DFT results

Compound	Case	Theory	Remark	Average reaction energy from zero to this coverage [eV]	Mean differential reaction energy over the coverage step from 10.4 per nm² to this coverage [eV]
Cl-covered Si(111) at 11.7 Cl atoms/nm², starting from the clean (2×2) reconstruction with adatoms and rest atoms	reaction 1/2 Cl2(g) → Cl(surface), lateral cell area of 1.53 nm²	r²SCAN+rVV10	this method missed its lab check on metals; a rebuilt layer, which a real surface needn't reach	-2.38	-1.34